Computed values

[OFR2] HfZr₂Fe₆Al₃ [Immm] (remark: doubtful: it includes the strain energy of another functional's geometry): alloy formation enthalpy from the Fm3̄m parent compounds HfFe₂Al and ZrFe₂Al = 0.093 meV/atom